{"formula": "ZrIrGa5", "sg": "No. 123", "xc": "DFT-LDA", "density of states within about 0.2 eV of the Fermi energy [states/eV per atom]": 0.377}